a-Ge–Te–S (25 at.% Ge, 27 at.% Te and 48 at.% S)
functional: r2SCAN+rVV10
remark: a learned potential made the glass; its conductivities tend to be high
Cahill minimum lattice thermal conductivity at 300 K: 0.27 W/(m K)
Cahill-Pohl lower limit to the thermal conductivity at high T: 0.28 W/(m K)
longitudinal acoustic velocity: 2.34 km/s
transverse sound speed cT: 1.28 km/s

a-Ga-Sn-In-O (cation ratio Ga:Sn:In = 39:32:29)
functional: r2SCAN+rVV10
remark: a learned potential made the glass
Cahill minimum lattice thermal conductivity at 300 K: 0.98 W/(m K)
Cahill-Pohl lower limit to the thermal conductivity at high T: 1.1 W/(m K)
longitudinal acoustic velocity: 5.29 km/s
transverse sound speed cT: 2.71 km/s

a-C:H (14 at.% H, ρ = 2.292 g/cm³)
functional: r2SCAN+rVV10
remark: a learned potential made the glass
Cahill minimum lattice thermal conductivity at 300 K: 1.9 W/(m K)
Cahill-Pohl lower limit to the thermal conductivity at high T: 3.7 W/(m K)
longitudinal acoustic velocity: 12.0 km/s
transverse sound speed cT: 6.84 km/s

amorphous As18Ge14Ga6Se62
functional: r2SCAN+rVV10
remark: a learned potential made the glass; its conductivities tend to be high
Cahill minimum lattice thermal conductivity at 300 K: 0.28 W/(m K)
Cahill-Pohl lower limit to the thermal conductivity at high T: 0.28 W/(m K)
longitudinal acoustic velocity: 2.29 km/s
transverse sound speed cT: 1.25 km/s

a-Ga–Ge–Sb–Se (13 at.% Ga, 23 at.% Ge, 23 at.% Sb and 41 at.% Se)
functional: r2SCAN+rVV10
remark: a learned potential made the glass; its conductivities tend to be high
Cahill minimum lattice thermal conductivity at 300 K: 0.36 W/(m K)
Cahill-Pohl lower limit to the thermal conductivity at high T: 0.37 W/(m K)
longitudinal acoustic velocity: 2.84 km/s
transverse sound speed cT: 1.60 km/s

a-B₀.₆N₀.₄:H (5 at.% H, ρ = 3.420 g/cm³)
functional: r2SCAN+rVV10
remark: a learned potential made the glass; the glass is under strong stress
Cahill minimum lattice thermal conductivity at 300 K: 1.9 W/(m K)
Cahill-Pohl lower limit to the thermal conductivity at high T: 6.0 W/(m K)
longitudinal acoustic velocity: 15.5 km/s
transverse sound speed cT: 9.29 km/s

a-Sb–Te (48 at.% Sb and 52 at.% Te)
functional: r2SCAN+rVV10
remark: a learned potential made the glass; its conductivities tend to be high
Cahill minimum lattice thermal conductivity at 300 K: 0.23 W/(m K)
Cahill-Pohl lower limit to the thermal conductivity at high T: 0.24 W/(m K)
longitudinal acoustic velocity: 2.21 km/s
transverse sound speed cT: 1.18 km/s

a-Ge–Sb–Se (29 at.% Ge, 38 at.% Sb and 33 at.% Se)
functional: r2SCAN+rVV10
remark: a learned potential made the glass; its conductivities tend to be high
Cahill minimum lattice thermal conductivity at 300 K: 0.32 W/(m K)
Cahill-Pohl lower limit to the thermal conductivity at high T: 0.33 W/(m K)
longitudinal acoustic velocity: 2.65 km/s
transverse sound speed cT: 1.48 km/s